First-principles data

rhombohedral Pd4In3Al (R3, rhombohedral) | DFT (r2SCAN) | N(E_F): 0.31 per eV per atom
monoclinic Ba2In3Ge2 (C2/m, monoclinic) | DFT (r2SCAN) | N(E_F): 0.38 per eV per atom
hexagonal Nb4GaGeC2 (P-6m2, hexagonal) | DFT (r2SCAN) | N(E_F): 0.34 per eV per atom
monoclinic VCrAs4 (Cm, monoclinic) | DFT (r2SCAN) | N(E_F): 0.23 per eV per atom